We ran r²SCAN on TaSi2 [#180] (C40 structure, uniaxial tension along [0001], all other stress components relaxed) and found that its length of the most stretched Si–Si bond at 0% tensile strain is 2.547 angstrom, its length of the most stretched Si–Si bond at 1% tensile strain is 2.566 angstrom, its length of the most stretched Si–Si bond at 2.5% tensile strain is 2.595 angstrom, its length of the most stretched Si–Si bond at 5% tensile strain is 2.643 angstrom, its length of the most stretched Si–Si bond at 7.5% tensile strain is 2.690 angstrom and its length of the most stretched Si–Si bond at 10% tensile strain is 2.738 angstrom.
We ran r²SCAN on PdSi [#62] (MnP structure with b < a < c, under uniaxial tensile stress in the [010] direction) (remark: past the first instability in r2SCAN) and found that its length of the most stretched Si–Si bond at 15% tensile strain is 2.978 angstrom, its length of the most stretched Si–Si bond at 17.5% tensile strain is 3.012 angstrom, its length of the most stretched Si–Si bond at 20% tensile strain is 3.043 angstrom, its length of the most stretched Si–Si bond at 21.2% tensile strain is 3.052 angstrom and its length of the most stretched Si–Si bond at 22.5% tensile strain is 3.049 angstrom.